- SiO2(001) (I-42d) on top of InGaSb2(100) (P-4m2) [zincblende (110)]: r²SCAN+rVV10 interface separation energy 0.447 J/m^2, minimum distance across the interface d_min 1.81 Å, interface dipole 0.682 eV
- Ir2Si(010) (Pnma) on top of Sr2GeSe4(100) (Ama2): r²SCAN+rVV10 (remark: this method failed a lab check: work of separation) interface separation energy 1.00 J/m^2
- Fd-3m ZnAl2O4(110) on Pm-3m PbTiO3(110), fit 2: r²SCAN+rVV10 with HSE06 band edges barrier height for holes going from the film to the substrate -0.543 eV, barrier height for electrons going from the substrate to the film 2.79 eV
- BaTiO3(11-20) (R3m) on top of CuBSe2(101) (I-42d): r²SCAN+rVV10 interface separation energy 0.956 J/m^2, minimum distance across the interface d_min 1.34 Å, interface dipole -1.66 eV
- CuAlTe2(110) (I-42d) on top of SrN6(011) (Fddd): r²SCAN+rVV10 interface separation energy 0.595 J/m^2, minimum distance across the interface d_min 1.93 Å, interface dipole 0.934 eV
- PtSTe on MoSeS: r²SCAN+rVV10 with HSE06 band edges barrier height for electrons going from the bottom layer to the top layer 0.468 eV
- Ti2NbO6 in P42/mnm, No. 136: r2SCAN meta-GGA shear modulus G 107 GPa, elastic modulus 277 GPa
- MoTe2 on WSi2N4: r²SCAN+rVV10 with HSE06 band edges (remark: this method failed a lab check: barrier for holes) barrier height for holes going from the bottom layer to the top layer -0.666 eV
- CuSbS2(001) (Pnma) on top of NaCl(100) (Fm-3m): r²SCAN+rVV10 interface separation energy 0.256 J/m^2, minimum distance across the interface d_min 3.00 Å, interface dipole 0.0304 eV
- Si3N4(10-10) (P31c)/Sb2Se3(100) (Pnma) heterojunction: r²SCAN+rVV10 with HSE06 band edges barrier height for holes going from the film to the substrate -1.67 eV, barrier height for electrons going from the substrate to the film 3.13 eV
- BiOCl/ZrS3 van der Waals heterostructure: HSE06 with r²SCAN's spin-orbit shift calculated band gap Eg of the bottom layer 2.01 eV, calculated band gap Eg of the top layer 3.51 eV
- amorphous SiO2 with a Rh overlayer: r2SCAN meta-GGA (remark: a learned potential made the glass) eWF 4.85 eV, metal work function after separation from the dielectric 4.78 eV, unrelaxed work of separation 0.756 J/m^2